[HSE06 ΔSCF on r²SCAN geometries] amorphous In-Zn oxide (In:Zn = 2:1), In atom (neighbours O at 2.12, 2.13, 2.20, 2.22, 2.25 and 2.42 Å; nearest metal In at 3.25 Å), defect-free, quenched sample 8 (remark: not checked against measurements; a learned potential made the glass): In 3d XPS binding energy shift vs. the mean over In atoms in the defect-free film = 0.07 eV
[r²SCAN ΔSCF] amorphous 10:1:1 indium-gallium-zinc oxide, In atom (with a share of the trapped electrons; neighbours O at 2.25, 2.26, 2.26 and 2.36 Å; nearest metal Zn at 3.04 Å; 1.9 Å from the defect) at an O vacancy with one H 2.6 Å away (charge -1; as H on metal; the missing O was bonded to 3 In; the metals nearest to the vacant site are In at 1.9 Å, In at 2.2 Å, In at 2.3 Å, In at 2.9 Å and Zn at 3.2 Å) (remark: not checked against measurements; a learned potential made the glass; it may ionize in a larger cell; metals trap two of the electrons, and in HSE06 such forms are almost never as stable as charge +1; without the cell's charged background, about 0.2 eV higher per unit of positive charge): In 3d XPS binding energy shift vs. the mean over In atoms in the defect-free film = -0.15 eV
[r²SCAN ΔSCF] amorphous 3:1:1 indium-gallium-zinc oxide, In atom (neighbours O at 1.99, 2.06, 2.18, 2.29 and 2.61 Å; nearest metal In at 3.16 Å; 2.46 Å from the defect) at an O vacancy (charge +2; the missing O was bonded to 3 In; nearest metals In at 2.2 Å, In at 2.5 Å, In at 3.1 Å, Ga at 3.5 Å and In at 3.5 Å) (remark: not checked against measurements; a learned potential made the glass; without the cell's charged background, about 0.2 eV higher per unit of positive charge): In 3d XPS binding energy shift vs. the mean over In atoms in the defect-free film = 0.80 eV
[HSE06 ΔSCF on r²SCAN geometries] amorphous 2:3:1 indium-gallium-zinc oxide, In atom (with a share of the trapped electrons; neighbours O at 2.10, 2.10 and 2.10 Å; nearest metal In at 2.83 Å; 2.84 Å from the defect) at interstitial H (charge -1; as a hydroxyl; nearest metals In at 2.6 Å, Ga at 2.6 Å, In at 2.7 Å, Ga at 2.8 Å and In at 2.8 Å) (remark: not checked against measurements; a learned potential made the glass; metals trap two of the electrons, and in HSE06 such forms are almost never as stable as charge +1; includes a lasting rearrangement of the glass; without the cell's charged background, about 0.2 eV higher per unit of positive charge): In 3d XPS binding energy shift vs. the mean over In atoms in the defect-free film = -0.43 eV
[r²SCAN ΔSCF] amorphous In-Ga-Zn oxide (In:Ga:Zn = 4:1:1), nearest metal to an H on metal at an O vacancy holding one H (charge +1) (remark: not checked against measurements; a learned potential made the glass; without the cell's charged background, about 0.2 eV higher per unit of positive charge; some sites include a lasting rearrangement of the glass): mean In 3d core-level binding-energy shift over 14 In sites (relative to the In mean in the defect-free film) = 0.19 eV, In 3d XPS binding-energy shift from the element's average in the defect-free film (lowest of 14 sites occupied by In) = -0.09 eV, In 3d core-level binding energy shift relative to the In average in the defect-free film (maximum over 14 sites where the atom is In) = 0.49 eV, ΔE_B(In 3d) averaged over the 6 sites with a first coordination shell of 4 O and 1 H, measured from the mean In value in the film without defects = 0.19 eV, ΔE_B(In 3d) averaged over the 8 sites with a first coordination shell of 5 O and 1 H, measured from the mean In value in the film without defects = 0.20 eV
[r²SCAN ΔSCF] amorphous 2:1:3 indium-gallium-zinc oxide, In atom (neighbours O at 2.02, 2.03, 2.18, 2.22 and 2.28 Å; nearest metal In at 3.23 Å; 2.66 Å from the defect) at interstitial H (charge +1; as a hydroxyl; nearest metals Zn at 2.4 Å, In at 2.7 Å, In at 2.7 Å, Zn at 2.9 Å and Zn at 3.0 Å) (remark: not checked against measurements; a learned potential made the glass; without the cell's charged background, about 0.2 eV higher per unit of positive charge): In 3d XPS binding energy shift vs. the mean over In atoms in the defect-free film = 0.07 eV
[HSE06 ΔSCF on r²SCAN geometries] amorphous In-Ga-Zn oxide (In:Ga:Zn = 3:2:1), In atom (with a share of the trapped electrons; neighbours O at 2.09, 2.10, 2.22 and 2.22 Å; nearest metal Ga at 2.70 Å; 3.15 Å from the defect) at interstitial H (charge -1; as a hydroxyl; nearest metals Ga at 2.3 Å, In at 2.3 Å, In at 2.6 Å, In at 2.9 Å and Ga at 2.9 Å) (remark: not checked against measurements; a learned potential made the glass; it may ionize in a larger cell; metals trap two of the electrons, and in HSE06 such forms are almost never as stable as charge +1; without the cell's charged background, about 0.2 eV higher per unit of positive charge): In 3d XPS binding energy shift vs. the mean over In atoms in the defect-free film = -0.79 eV
[LAK ΔSCF on r²SCAN geometries] indium gallium oxide (amorphous, 2 In per 1 Ga), nearest metal to an H on metal at interstitial H (charge -1) (remark: not checked against measurements; a learned potential made the glass; without the cell's charged background, about 0.2 eV higher per unit of positive charge; some sites include a lasting rearrangement of the glass; most sites probably have a lower form): mean In 3d core-level binding-energy shift over 21 In sites (relative to the In mean in the defect-free film) = -0.15 eV, In 3d XPS binding-energy shift from the element's average in the defect-free film (lowest of 21 sites occupied by In) = -0.70 eV, In 3d core-level binding energy shift relative to the In average in the defect-free film (maximum over 21 sites where the atom is In) = 0.43 eV, ΔE_B(In 3d) averaged over the 4 sites with a first coordination shell of 4 O and 1 H, measured from the mean In value in the film without defects = -0.10 eV, ΔE_B(In 3d) averaged over the 14 sites with a first coordination shell of 5 O and 1 H, measured from the mean In value in the film without defects = -0.21 eV, ΔE_B(In 3d) averaged over the 3 sites with a first coordination shell of 6 O and 1 H, measured from the mean In value in the film without defects = 0.04 eV
[HSE06 ΔSCF on r²SCAN geometries] indium zinc oxide (amorphous, 1 In per 3 Zn), In atom (with a share of the trapped electrons; neighbours O at 2.12, 2.17, 2.25 and 2.30 Å; nearest metal In at 2.85 Å; 4.11 Å from the defect) at interstitial H (charge -1; as a hydroxyl; nearest metals Zn at 2.5 Å, In at 2.5 Å, Zn at 2.6 Å, In at 2.7 Å and Zn at 2.7 Å) (remark: not checked against measurements; a learned potential made the glass; it may ionize in a larger cell; metals trap two of the electrons, and in HSE06 such forms are almost never as stable as charge +1; without the cell's charged background, about 0.2 eV higher per unit of positive charge): In 3d XPS binding energy shift vs. the mean over In atoms in the defect-free film = -0.75 eV